r2SCAN+rVV10 predicts that trigonal NaSiO4H3 (P-31c, trigonal) has a bulk modulus of 47 GPa.
r2SCAN+U gives monoclinic V2GaFeO8 (C2/m, monoclinic) a bulk modulus of 106 GPa.